Simulation summary

Calculations on a (001) thin film of SnGeO4 (~8 Å thick ({101} of the parent tetragonal lattice)) with HSE06 yield a conduction band minimum below the vacuum level of 6.0 eV.